Calculated properties

DFT-PBE run on Cd5 S5 Se1 Zn1 (P3m1) finished: C13 = 36.79 GPa, C33 = 92.86 GPa, C44 = 15.73 GPa, VRH Poisson's ratio = 0.348, polycrystalline longitudinal sound velocity = 4.049 km/s, polycrystalline shear wave velocity = 1.954 km/s
DFT-PBE run on Al2 Ga1 La1 O6 (R3) finished: C13 = 89.52 GPa, C33 = 306.5 GPa, C44 = 64.41 GPa, VRH Poisson's ratio = 0.299, polycrystalline longitudinal sound velocity = 7.094 km/s, polycrystalline shear wave velocity = 3.795 km/s
DFT-PBEsol run on TaNbP2 (P-6m2) finished: C13 = 173.7 GPa, C33 = 256.6 GPa, C44 = 104.7 GPa, VRH Poisson's ratio = 0.347, polycrystalline longitudinal sound velocity = 5.632 km/s, polycrystalline shear wave velocity = 2.727 km/s
DFT-r2SCAN run on Ag1 K1 Na2 O2 (I4mm) finished: C13 = 35.67 GPa, C33 = 69.36 GPa, C44 = 0.84 GPa, VRH Poisson's ratio = 0.413
DFT-PBE run on Cd1 Se3 Zn2 (P3m1) finished: C13 = 31.99 GPa, C33 = 96.97 GPa, C44 = 18.51 GPa, VRH Poisson's ratio = 0.316, polycrystalline longitudinal sound velocity = 3.916 km/s, polycrystalline shear wave velocity = 2.030 km/s
DFT-r2SCAN run on B1 Ga1 P2 (P-4m2) finished: C13 = 69.82 GPa, C33 = 238.5 GPa, C44 = 107.4 GPa
PBE+D3(BJ) run on Al3 As2 P1 (P3m1) finished: C13 = 38.80 GPa, C33 = 153.7 GPa, C44 = 38.53 GPa, VRH Poisson's ratio = 0.261, Vickers hardness (empirical model) = 6.615 GPa, polycrystalline longitudinal sound velocity = 6.405 km/s
PBE+D3(BJ) run on In4 S3 Se1 (P3m1) finished: C13 = 13.21 GPa, C33 = 37.86 GPa, C44 = 9.61 GPa, VRH Poisson's ratio = 0.272
DFT-PBE run on Ag1 Cd1 (P-6m2) finished: C13 = 56.47 GPa, C33 = 128.4 GPa, C44 = 27.91 GPa, VRH Poisson's ratio = 0.362, polycrystalline longitudinal sound velocity = 3.263 km/s, polycrystalline shear wave velocity = 1.516 km/s
optB88-vdW run on LiAlS2 (R-3m) finished: C13 = 19.46 GPa, C33 = 107.4 GPa, C44 = 34.75 GPa, VRH Poisson's ratio = 0.198, polycrystalline longitudinal sound velocity = 7.127 km/s, polycrystalline shear wave velocity = 4.373 km/s
GFN1-xTB (tight binding) run on C6 Hf1 Si5 (P3m1) finished: C13 = 80.67 GPa, C33 = 358.8 GPa, C44 = 4.09 GPa, VRH Poisson's ratio = 0.387
DFT (LDA) run on Se1 Te1 Zn2 (P3m1) finished: C13 = 35.41 GPa, C33 = 123.1 GPa, C44 = 22.79 GPa, VRH Poisson's ratio = 0.305, polycrystalline longitudinal sound velocity = 4.135 km/s, polycrystalline shear wave velocity = 2.192 km/s
AM05 run on NaLiHgTe2 (P-4m2) finished: C13 = 26.88 GPa, C33 = 48.25 GPa, C44 = 9.33 GPa, VRH Poisson's ratio = 0.355, polycrystalline longitudinal sound velocity = 2.981 km/s, polycrystalline shear wave velocity = 1.412 km/s
DFT-PBEsol run on Al5 In1 P6 (P31m) finished: C13 = 44.54 GPa, C33 = 165.9 GPa, C44 = 34.05 GPa, VRH Poisson's ratio = 0.285, Vickers hardness (empirical model) = 6.303 GPa, polycrystalline longitudinal sound velocity = 6.989 km/s
DFT-PBEsol run on CuCNSe (R3m) finished: C13 = 31.95 GPa, C33 = 188.1 GPa, C44 = 8.45 GPa, VRH Poisson's ratio = 0.358, polycrystalline longitudinal sound velocity = 4.310 km/s, polycrystalline shear wave velocity = 2.025 km/s
DFT-PBE run on Sc2O2Se (I4/mmm) finished: C13 = 37.42 GPa, C33 = 170.8 GPa, C44 = 2.59 GPa, VRH Poisson's ratio = 0.371
PBE+D3(BJ) run on BiScSe2Te (R3m) finished: C13 = 19.28 GPa, C33 = 49.19 GPa, C44 = 18.88 GPa, VRH Poisson's ratio = 0.254
DFT (LDA) run on AlInO3 (R3c) finished: C13 = 100.9 GPa, C33 = 265.2 GPa, C44 = 100.1 GPa
DFT-PBE run on SnCuPF (P4/mmm) finished: C13 = 35.36 GPa, C33 = 285.0 GPa, C44 = 20.80 GPa, VRH Poisson's ratio = 0.281, polycrystalline longitudinal sound velocity = 4.551 km/s, polycrystalline shear wave velocity = 2.513 km/s
DFT-PBEsol run on Co1 Mo2 Ru1 (P4/mmm) finished: C13 = 227.0 GPa, C33 = 434.8 GPa, C44 = 161.3 GPa, VRH Poisson's ratio = 0.308, polycrystalline longitudinal sound velocity = 6.525 km/s, polycrystalline shear wave velocity = 3.439 km/s
DFT-PBE run on Cd1 F4 Pb1 (P4/mmm) finished: C13 = 55.53 GPa, C33 = 140.3 GPa, C44 = 8.47 GPa, VRH Poisson's ratio = 0.391, polycrystalline longitudinal sound velocity = 3.865 km/s, polycrystalline shear wave velocity = 1.637 km/s
revPBE+D3(BJ) run on Al3 As2 Sb1 (P3m1) finished: C13 = 35.69 GPa, C33 = 137.2 GPa, C44 = 32.86 GPa, VRH Poisson's ratio = 0.267, Vickers hardness (empirical model) = 5.710 GPa, polycrystalline longitudinal sound velocity = 5.426 km/s
r2SCAN+D4 run on Ca1 Mg2 N2 (P-3m1) finished: C13 = 56.49 GPa, C33 = 189.5 GPa, C44 = 98.20 GPa, VRH Poisson's ratio = 0.201, polycrystalline longitudinal sound velocity = 8.662 km/s, polycrystalline shear wave velocity = 5.297 km/s
DFT-PBE run on As1 B1 Ga1 Sb1 (R3m) finished: C13 = 27.81 GPa, C33 = 175.6 GPa, C44 = 46.93 GPa, VRH Poisson's ratio = 0.201, Vickers hardness (empirical model) = 8.361 GPa, polycrystalline longitudinal sound velocity = 5.206 km/s